| Compound | Space group | System | Functional | Remark | Result |
|---|---|---|---|---|---|
| bixbyite In₂O₃ | - | N at the O position | r2SCAN | this charge state isn't settled | nearest-neighbour N–O distance, charge state +3 1.30 angstrom; off-centre displacement of the N atom at charge +3 0.86 angstrom; nearest-neighbour N–O distance, charge state +2 1.41 angstrom; off-centre displacement of the N atom at charge +2 0.79 angstrom; nearest-neighbour N–In distance, charge state 0 2.14 angstrom; off-centre displacement of the N atom at charge 0 0.11 angstrom |
| monoclinic ZrO₂ | P2₁/c, No. 14 | N interstitial | HSE06 | - | nearest-neighbour N–O distance, charge state +3 1.24 angstrom; nearest-neighbour N–O distance, charge state +2 1.35 angstrom; nearest-neighbour N–O distance, charge state +1 1.43 angstrom; nearest-neighbour N–O distance, charge state -1 1.47 angstrom |
| monoclinic HfO₂ | - | N at the O position, on the 4e site with 3 Hf + 1 O neighbours at a mean 2.19 Å | DD-RSH-CAM | - | nearest-neighbour N–O distance, charge state +2 1.38 angstrom; off-centre displacement of the N atom at charge +2 0.66 angstrom; nearest-neighbour N–O distance, charge state +1 1.50 angstrom; off-centre displacement of the N atom at charge +1 0.54 angstrom; nearest-neighbour N–Hf distance, charge state 0 2.11 angstrom; off-centre displacement of the N atom at charge 0 0.05 angstrom |